Simulation summary

PBEsol on r2SCAN geometries predicts that a substitutional Fe atom (Fe_Ta) in Ta (P42/mnm, No. 136) (lowest-energy inequivalent site) (remark: not checked against measurements) has a Fe defect formation energy (reference: elemental bulk Fe) of -0.22 eV. RPBE on rescaled r2SCAN geometries gives P trapped at a vacancy of Nb in NbAl3 (I4/mmm) (P next to 8 Al, including the vacancy's formation, P taken from PH3 with release of H2, removed Nb referred to the pure element) (remark: not checked against measurements) a solution energy E_sol excluding zero-point energy of 2.80 eV and a ZPE-corrected solution energy (ZPE from r2SCAN) of 2.62 eV. RPBE on rescaled r2SCAN geometries gives C at a vacancy trap on the B sublattice of HfB2 (P6/mmm, No. 191) (C coordinated by 3 B, vacancy formation energy included, C from CH4 releasing H2, removed B referenced to elemental B) (remark: not checked against measurements) a solution energy E_sol excluding zero-point energy of 3.45 eV and a ZPE-corrected solution energy (ZPE from r2SCAN) of 2.90 eV. RPBE on r2SCAN geometries gives an additional tantalum atom in the amorphous Ti35Al15N50 matrix (initial guess: largest voids, structure relaxed, mean across sites) (remark: not checked against measurements; a learned potential made the glass; an estimate, as the glass settled further at some sites) a solution energy with respect to elemental bulk Ta of 0.43 eV.